First-principles data

## molybdenum(IV) oxide in P4_2/mnm, tetragonal, on the lattice of VO2
PBEsol+SOC results
density of states within about 0.2 eV of the Fermi energy: 0.541 states/eV per atom

## LaYAuGe in Amm2, orthorhombic, on the lattice of LaYRhGe
PBEsol results
density of states within about 0.2 eV of the Fermi energy: 0.697 states/eV per atom
Fermi-surface average of vF: 3.226 10⁵ m/s
direction-averaged Drude plasma frequency: 3.186 eV
directionally averaged resistivity–mean free path product: 17.77 10⁻¹⁶ Ω m²

## SrPtCuZn in R3m, rhombohedral, +0.8% uniaxial strain along [1-100]
PBEsol results
density of states within about 0.2 eV of the Fermi energy: 0.389 states/eV per atom
Fermi-surface average of vF: 6.150 10⁵ m/s
strain energy: 0.467 meV/atom
uniaxial stress σ (positive in tension): 0.855 GPa

## Rh2Fe3 in I4/mmm, tetragonal
PBEsol results
density of states within about 0.2 eV of the Fermi energy: 1.003 states/eV per atom
spin polarisation in the vicinity of the Fermi level: -45.26 %
Hill-averaged shear modulus GH: 86.17 GPa
Young's modulus (Voigt–Reuss–Hill average): 226.8 GPa
c11: 276.0 GPa
c12: 167.6 GPa

## Zr3MnO in Pm-3m, cubic, -1% uniaxial strain along [110]
PBEsol results
density of states within about 0.2 eV of the Fermi energy: 0.853 states/eV per atom
spin polarisation in the vicinity of the Fermi level: -17.51 %
maximum local spin moment: 3.379 μB
strain energy: 0.827 meV/atom
uniaxial stress σ (positive in tension): -1.526 GPa

## BaLaTe2 in R-3m, rhombohedral
r2SCAN results
density of states within about 0.2 eV of the Fermi energy: 0.515 states/eV per atom
Fermi-surface average of vF: 5.177 10⁵ m/s
direction-averaged Drude plasma frequency: 3.507 eV
intraband plasma frequency ωp (E ∥ ab): 3.564 eV
ωp ∥ c: 3.391 eV
directionally averaged resistivity–mean free path product: 23.73 10⁻¹⁶ Ω m²

## HfTaS3Se in P3m1, trigonal
r2SCAN results
density of states within about 0.2 eV of the Fermi energy: 0.358 states/eV per atom

## La3FeBi in R3m, rhombohedral, +2% biaxial strain in the (0001) plane
HSE06 results
density of states within about 0.2 eV of the Fermi energy: 0.681 states/eV per atom
strain energy: 7.891 meV/atom
mean in-plane stress σ∥ (positive = tensile): 2.032 GPa

## Nb5Si in Cmmm, orthorhombic
HSE06 results
density of states within about 0.2 eV of the Fermi energy: 0.515 states/eV per atom

## NbPd6Ga in P4/mmm, tetragonal, on the lattice of NbNi6Ga
r2SCAN results
density of states within about 0.2 eV of the Fermi energy: 0.178 states/eV per atom

## TaNb3AsBi3 in Pmm2
WC results
density of states within about 0.2 eV of the Fermi energy: 0.288 states/eV per atom

## Mo3PtGeSi3 in P4mm, tetragonal, on the lattice of Ru3PtGeSi3
PBEsol results
density of states within about 0.2 eV of the Fermi energy: 0.702 states/eV per atom

## Al2PSb in C2/m, monoclinic, on the lattice of Ga2PSb
HSE12s results
density of states within about 0.2 eV of the Fermi energy: 0.324 states/eV per atom
Fermi-surface average of vF: 9.852 10⁵ m/s

## HfV2CN2 in I4mm
HSE12s+SOC results
density of states within about 0.2 eV of the Fermi energy: 0.335 states/eV per atom

## LaIr5Al2 in I4/mmm, tetragonal
HSE06 results
density of states within about 0.2 eV of the Fermi energy: 0.373 states/eV per atom
Hill-averaged shear modulus GH: 115.4 GPa
Young's modulus (Voigt–Reuss–Hill average): 293.0 GPa
c11: 356.0 GPa
c12: 140.6 GPa
c13: 145.2 GPa

## MnGa2Sn6 in P-62m
HSE06 results
remark: not the ground state
density of states within about 0.2 eV of the Fermi energy: 0.435 states/eV per atom
maximum local spin moment: 4.341 μB

## Rh3Ir in Pm-3m, cubic
r2SCAN results
density of states within about 0.2 eV of the Fermi energy: 1.217 states/eV per atom
Fermi-surface average of vF: 5.292 10⁵ m/s

## TiPd2Cd in P4/mmm
PBEsol results
density of states within about 0.2 eV of the Fermi energy: 0.863 states/eV per atom
Fermi-surface average of vF: 3.114 10⁵ m/s
direction-averaged Drude plasma frequency: 4.657 eV
intraband plasma frequency ωp (E ∥ ab): 4.693 eV
ωp ∥ c: 4.586 eV
directionally averaged resistivity–mean free path product: 9.914 10⁻¹⁶ Ω m²

## Au3Ga2 in P-3m1, trigonal
HSE06 results
density of states within about 0.2 eV of the Fermi energy: 0.247 states/eV per atom

## Pt4Zn in I4/m, tetragonal
r2SCAN+D3(BJ) results
density of states within about 0.2 eV of the Fermi energy: 0.960 states/eV per atom

## Mo7Au in P4/mmm, tetragonal
r2SCAN results
density of states within about 0.2 eV of the Fermi energy: 0.838 states/eV per atom

## Ni2AuGa in P4/mmm, tetragonal, -2.4% biaxial strain in the (001) plane
HSE06 results
density of states within about 0.2 eV of the Fermi energy: 0.211 states/eV per atom
Fermi-surface average of vF: 3.689 10⁵ m/s
strain energy: 10.44 meV/atom
mean in-plane stress σ∥ (positive = tensile): -5.554 GPa

## C15b Laves phase CaMgNi4
LDA results
density of states within about 0.2 eV of the Fermi energy: 1.074 states/eV per atom

## Ru2Pt3Ag in P4/mmm, tetragonal, on the lattice of Ru2Ni3Ag
LDA results
density of states within about 0.2 eV of the Fermi energy: 0.965 states/eV per atom

## ZrAgAl in P-6m2, +1.5% uniaxial strain along [0001], other dimensions held
LDA results
density of states within about 0.2 eV of the Fermi energy: 0.690 states/eV per atom
Fermi-surface average of vF: 3.647 10⁵ m/s

## SrCuSi in P6_3/mmc, hexagonal
PBEsol results
density of states within about 0.2 eV of the Fermi energy: 0.699 states/eV per atom
direction-averaged Drude plasma frequency: 4.856 eV
intraband plasma frequency ωp (E ∥ ab): 5.891 eV
ωp ∥ c: 1.153 eV
directionally averaged resistivity–mean free path product: 13.67 10⁻¹⁶ Ω m²
bulk resistivity × MFP, basal plane: 9.472 10⁻¹⁶ Ω m²

## SrCd2SnSi in I4mm
LDA results
remark: doubtful
density of states within about 0.2 eV of the Fermi energy: 0.359 states/eV per atom

## MgZrAuAg in F-43m
PBEsol results
density of states within about 0.2 eV of the Fermi energy: 0.453 states/eV per atom
Fermi-surface average of vF: 4.944 10⁵ m/s
Hill-averaged shear modulus GH: 38.77 GPa
Young's modulus (Voigt–Reuss–Hill average): 104.8 GPa
c11: 144.3 GPa
c12: 104.6 GPa

## ZrTaIr2 in Pm
HSE06 results
density of states within about 0.2 eV of the Fermi energy: 0.452 states/eV per atom
Fermi-surface average of vF: 4.763 10⁵ m/s

## AlGa in P-6m2, on the lattice of MgGa
r2SCAN results
density of states within about 0.2 eV of the Fermi energy: 0.414 states/eV per atom
Fermi-surface average of vF: 15.27 10⁵ m/s

## YAu2Al3 in P6/mmm, hexagonal
MGGAC results
density of states within about 0.2 eV of the Fermi energy: 0.236 states/eV per atom

## Ru2Ti2CN in Pm, monoclinic
LDA results
density of states within about 0.2 eV of the Fermi energy: 0.706 states/eV per atom